DFT results

PBEsol predicts that KBa₂BiO₅ (space group No. 71) (under biaxial strain of -1% in the (010) plane) has an E(ε) − E(0) of 2.007 meV per atom and a mean in-plane normal stress in the tension-positive convention of -1.750 GPa. TM gives SnTe₂ (tin ditelluride) (space group No. 166) (at 2 GPa) an electronic density of states near the Fermi level (within about 0.2 eV) of 0.417 states/eV per atom.